Formula	Symmetry	Case	Functional	Remark	Result
CS2	Pnma	at 1.5 GPa	HSE06+D3	-	mean atomic volume 24.0 A^3/atom
Sn$_6$Mn$_5$	#71	-	HSE03	not the ground state	density of states within about 0.4 eV of the Fermi energy 0.519 states/eV per atom; spin polarisation of the electronic states near the Fermi level -35.04 %; maximum local spin moment 3.957 Bohr magnetons
SnNi$_{10}$SiSe$_4$	#65	-	DFT-LDA	-	density of states within about 0.4 eV of the Fermi energy 0.610 states/eV per atom
Mn$_2$FeSi$_2$	#71	on the lattice of FeTi2Si2	DFT (PBEsol)	-	net magnetic moment μ 1.35 Bohr magnetons per atom
Hf3Co6B3Si2Ge	Fmm2	-1.5% biaxial strain in the (001) plane	LDA+SOC	-	mean atomic volume 11.1 A^3/atom
Ga$_4$In$_3$SbAs$_6$	#160	-2% biaxial strain in the (0001) plane	r2SCAN meta-GGA	-	a-axis lattice constant 4.108 Å; cell parameter along the c axis 72.75 Å; density ρ 5.598 g/cm3; avg. NN distance r$_{NN}$ 2.491 Å; shortest center-to-vertex distance in the Sb coordination polyhedron 2.574 Å; maximum first-shell bond length around antimony 2.817 Å
PtGaAlTl$_6$O$_8$	#216	-	EV93	doubtful	average electron effective mass 0.16 m_e
Au$_7$LuCa$_2$P$_3$	#119	-	MACE-MPA-0 (machine-learned potential)	-	mean atomic volume 20.4 A^3/atom